First-principles data

We ran rev-vdW-DF2//r2SCAN+rVV10 on the reaction (O)2GaEt* + H2O → (O)2Ga(OH)* + C2H6 (co-reactant's ligand exchange; following O-H* + GaEt3 → O-GaEt2* + C2H6 and then O-H* + O-GaEt2* → (O)2GaEt* + C2H6; the grafted Ga is bonded to two O and two OH of the surface) on hydroxylated β-Ga2O3(010) with 5.8 terminal and 5.8 bridging OH/nm² (1.37 nm² cell) (remark: r2SCAN+rVV10 missed its lab check on barriers; a higher saddle may lie on the way; the barrier may be largely the molecule's release from another site) and found that its forward reaction barrier from the adsorbed state is 1.39 eV, its ETS relative to separated reactants is 0.39 eV and its backward barrier from the adsorbed products is 1.09 eV.

We ran transition-state theory on optB88-vdW//r2SCAN+rVV10 on the reaction SiMe3(NMe2) → C5H14NSi* + H* (by C-H scission, with the H going to the surface's Cl; SiMe3(NMe2) = (dimethylamino)trimethylsilane) on Cu(100), with half a layer of Cl in fourfold hollows (c(2×2)) (1.01 nm² cell, gas at 10 Pa) (remark: r2SCAN+rVV10 missed its lab check on sticking probabilities; with estimated vibrations) and found that its log k (base 10, k in s⁻¹) for the surface reaction from the adsorbed state at 250 °C is -5.8.